DFT results

bare Ta(110), surface Ta atom (bonded to 10 Ta, and to O of the adsorbate; level with the adsorbate-free surface's top heavy atom; one of 5 alike) beside reacted O3 (split into 3 × O (on Ta)), coverage 0.81 per nm²
functional: r²SCAN ΔSCF on r²SCAN+rVV10 geometries
remark: other products may be lower
Ta 4f7/2 BE (vs. E_F, one-point calibration to experiment): 22.34 eV
Ta 4f7/2 CLS relative to the substrate component: 0.77 eV
initial-state term of ΔE_B(Ta 4f7/2) relative to the substrate line: 0.84 eV
final-state contribution to the Ta 4f7/2 core-level shift relative to the substrate peak: -0.07 eV